DFT results

Compound & Space group & System & Functional & Remark & Result \\
\hline
trigonal AuCuSn2 & No. 164 & (10-10) facet, 3.7 Å film & DFT-PBE & - & work function 4.37 eV \\
monoclinic KSbSe2 & No. 13 & (001) facet, 18.8 Å film & DFT (LDA) & doubtful: it includes the strain energy of another functional's geometry & surface energy 0.23 J/m² \\
Ni2GeSi & P21 & (100) surface, 9.3 Å film & DFT-PBE & - & surface energy 0.57 J/m² \\
cubic Ag4Br3Cl & No. 221 & - & r2SCAN+rVV10 & - & calculated widest gap near the Fermi level 1.118 eV; calculated gap between filled and empty levels 1.118 eV \\
rhombohedral PbSnSSe & No. 160 & (11-20) facet, 6.4 Å film & r2SCAN+rVV10 & doubtful: it includes the strain energy of another functional's geometry & surface energy 0.54 J/m² \\
Ga6Te2Se3S & - & sheet & rSCAN & doubtful: it includes the strain energy of another functional's geometry & energy of mixing from Ga3TeSe2 and Ga3TeS2 as such sheets 0.880 meV/atom \\
rhombohedral InSbSeTe2 & No. 160 & 2D sheet, 3 layers & PBE+D3(BJ) & - & cleavage energy 0.53 J/m² \\
orthorhombic HfZrO4 & No. 59 & (100) facet, 7.2 Å film & DFT (LDA) & doubtful: it includes the strain energy of another functional's geometry & surface energy 1.32 J/m² \\
monoclinic RuCuAl4 & No. 11 & (100) facet, 4.1 Å film & DFT-PBEsol & - & density of states within about 0.2 eV of the Fermi level 0.745 states/eV per atom \\
LiCo3Fe3SiGe3 & R3m & - & WC & doubtful: it includes the strain energy of another functional's geometry & energy of mixing from LiCo3Fe3Ge4 and LiCo3Fe3Si4 in the R3m structure -5.798 meV/atom \\
Si6Sn3Ge2C & P3 & - & DFT-PBEsol & doubtful & shear modulus (Hill average) 49.33 GPa; Young's modulus (Hill average) 122.8 GPa; Poisson's ratio (Hill average) 0.245; longitudinal speed of sound in a polycrystal 5.755 km/s; transverse speed of sound in a polycrystal 3.344 km/s; elastic Debye temperature 397.9 K \\
cubic AgSe & No. 216 & substitutional cadmium impurity at the silver site (CdAg), 1 in 16 & DFT-PBEsol & - & density of states within about 0.4 eV of the Fermi level 0.823 states/eV per atom \\